First-principles data

transfer of one oxygen atom from adsorbed MoO(acac) to the Mo(111) surface to leave adsorbed Mo(acac), acac: acetylacetonate | RPBE//rev-vdW-DF2 (remark: this method puts whole depositions too far uphill) | energy of reaction with all species adsorbed separately: 0.37 eV
surface reaction CH$_2$CCC(ads) + O(ads) → CHCCC(ads) + OH(ads) on Ru(0001) | optB88-vdW//rev-vdW-DF2 (remark: not checked against measurements) | energy of reaction with all species adsorbed separately: 0.67 eV